Calculated properties

When the band of the O-H stretch of OH bonded to Si (one mode per cell) at the reacting site before the step O-SiMe3* + AlMe3 → O-AlMe2* + SiMe4 (earlier: SiMe3(NMe2) binds at O-H and loses NMe2 as HNMe2) on α-cristobalite SiO₂(101) slab bearing 4.9 single silanols (≡Si-OH) per square nanometer of surface (1.6 nm² per periodic cell) is calculated with rev-vdW-DF2 (remark: such values missed their lab check in r2SCAN+rVV10), the band position (harmonic approximation) is 3653 cm-1.

We ran DFT-PBEsol on the band of the scissor of NH2 bonded to Si (3 modes per cell) at the reacting site before the step N-H* + Hf(NMe2)4 → N-Hf(NMe2)3* + HNMe2 on amorphous Si₃N₄ slab bearing 4.3 NH₂ and 4.3 NH per square nanometer of surface (1.2 nm² per periodic cell) (remark: such values missed their lab check in r2SCAN+rVV10; one small patch, and a learned potential made the glass) and found that its intensity-weighted average harmonic wavenumber is 1472 cm-1.

When the Hᵢ-O(As) complex in ZB gallium arsenide (charge +2, Cs symmetry, local vibrational mode: the 2nd highest of 5, a bend or wag of H across its bond to O) is calculated with RPBE at r2SCAN's lattice, the vibrational wavenumber in the harmonic approximation using a cell with 64 sites and a single k point is 949 cm-1.

When the V(Si)-B(Ge) complex in zinc-blende Si₀.₅Ge₀.₅ (an ordered alloy, charge +1, C3v symmetry, local vibrational mode: the highest of 4, 2-fold degenerate) is calculated with PBEsol at r2SCAN's lattice, the vibrational wavenumber in the harmonic approximation using a cell with 64 sites and a single k point is 678 cm-1.

When the band of the bend of NH bonded to three Ga (the higher in wavenumber of 2 such; one mode per cell) at the reacting site before the step N-H* + HfCl4 → N-HfCl3* + HCl on GaN(101̄0) with all Ga on-top sites singly occupied by NH₂ and all N on-top sites by H (1.0 nm² per periodic cell) is calculated with DFT-PBEsol, the band position (harmonic approximation) is 1036 cm-1.

When the Oᵢ-Sc(Si) complex in 4H-silicon carbide [P6₃mc] (4H polytype, charge 0, Cs symmetry, local vibrational mode: the 2nd highest of 2, mostly of atoms other than the defect's O) is calculated with RPBE at r2SCAN's lattice (remark: may lie within the host's longitudinal optical band), the harmonic wavenumber ν̃ is 975 cm-1.

When the Hᵢ-As(Ge) complex in diamond-cubic germanium [Fd3̄m] (at the measured lattice, charge 0, C3v symmetry, local vibrational mode: the 2nd highest of 2, a bend or wag of H across its bond to Ge, 2-fold degenerate) is calculated with DFT-PBEsol (remark: the cell may be too small), the vibrational wavenumber in the harmonic approximation using a cell with 64 sites and a single k point is 661 cm-1.

We ran DFT-PBEsol on the band of the wag of AsH2 bonded to Si (one mode per cell) at the reacting site after the step AsH3(g) → AsH2* + H* (at the two atoms of one dimer (bare Si and bare Si)) on bare Si₀.₇₅Ge₀.₂₅(001)-2×1 (2.4 nm² per periodic cell) (remark: the product may have lower forms) and found that its band position (harmonic approximation) is 562 cm-1.